Computed values

According to HSE06-D3(BJ) on r2SCAN+rVV10 geometries, a bilayer of H-MoSTe (Te-Mo-S from the bottom) on MoSe2 midway between AbA BcB and AbA CaC stacking (sites lettered from the bottom, anions in capitals, strained to a common lattice) (remark: not checked against measurements; sensitive to the layer spacing, which this method didn't relax) has a ΔE_tot w.r.t. AbA BcB stacking of 21.63 meV per unit cell.